crystal	space group	case	method	remark	result
CoPd	P3m1, no. 156	-	GGA-PBEsol	doubtful	total spin moment per cell 26.11 μB
ZnSi2O5 (001)	Cmcm, no. 63	4.9 Å thick film	mTASK	-	electron affinity (EA) 2.05 eV
Zr3VTe8	R-3m, no. 166	bismuth replacing tellurium (Bi_Te) (next to 1 V and 2 Zr), sublattice concentration 1/16	MACE-MPA-0 (machine-learned potential)	doubtful: it includes the strain energy of another functional's geometry	substitution energy 1.30 eV
In2Au2Sn	P-3m1, no. 164	lithium replacing gold (Li_Au), sublattice concentration 1/12	PET-OMat-S (machine-learned potential)	doubtful: it relaxed to a cell whose proportions differ from the given one's by over 8%	substitution energy -0.13 eV
La2Pt8NiPd	P-6m2, no. 187	-	PET-OMat-S (machine-learned potential)	-	B0 166 GPa
Rb4ZrTiSb4	I222	-	r²SCAN	-	ΔHf -0.63 eV/atom
Nb2C	P-3m1	Sb substituting for Nb, 1 in 18	rev-vdW-DF2	-	density of states N(E) averaged over approximately EF ± 0.4 eV 0.440 states/eV per atom
CuInSiSe4	C2	-	SOGGA11-X	-	calculated energy gap 4.01 eV
CuAl7	P1, no. 1	neutral copper vacancy (V_Cu), Cu-rich limit, 32-atom supercell	r²SCAN	-	ΔEf 0.89 eV
Cs3Cd3SCl5Br3	Cm, no. 8	intermediate pair	M05-2X	-	calculated maximum gap around the Fermi energy 4.449 eV; calculated gap between the highest occupied and lowest unoccupied levels 4.449 eV; total spin moment per cell 2 μB; largest on-site spin moment 0.547 μB
In2S2Se	-	neutral S vacancy in a sheet, 35-atom cell	r²SCAN+SOC	doubtful	work function φ 5.17 eV
Mg4Pt2PdAu	R-3m, no. 166	-	GGA-PBEsol	-	density of states N(E) averaged over approximately EF ± 0.2 eV 0.366 states/eV per atom; C11 186.5 GPa; C12 92.02 GPa; C13 66.06 GPa; C33 211.0 GPa; C44 21.86 GPa